DFT results

[r2SCAN+rVV10] amorphous SiO2 with 4.1 OH per nm², I atom (in a molecule with no bond to the surface; bonded to C; accepting 2 H bonds from O) of intact adsorbed EtI, coverage 0.69 per nm² (remark: one small patch, and a learned potential made the glass; the surface is metastable, as it has a lower form): I-C bond distance = 2.19 Å, shortest accepted hydrogen-bond distance r(H···A) with O as donor = 2.70 Å, Δz above the uppermost heavy atom of the adsorbate-free surface = 0.0 Å